solid Nb(C2H6Se)Cl5 (C2H6Se has SMILES C[Se]C), molecular crystal, space group Cmc21, 2 formula units per primitive cell by rev-vdW-DF2 => mean distance between bonded niobium and chlorine atoms 2.333 Å, mean distance between bonded niobium and selenium atoms 2.856 Å, minimum intermolecular Cl–H distance 2.76 Å, smallest intermolecular Cl–Cl separation 3.39 Å, minimum intermolecular Cl–C distance 3.76 Å